Computed values

TcMo2Si [P4_2/mmc, No. 131], spin-orbit: if heavy by r2SCAN -> logarithmic average phonon frequency ω_log in r2SCAN, including any spin-orbit correction 22.0 meV, London magnetic penetration depth of the defect-free crystal (r2SCAN plus any SOC correction) 41 nm, ξ_clean (r²SCAN, incl. spin-orbit coupling correction, if any) 152 nm, superconducting gap variation across the Fermi surface (r2SCAN, SOC-corrected where applicable) 53 %, electron–phonon coupling constant times mean square phonon energy (r2SCAN, including any spin–orbit correction) 344 meV²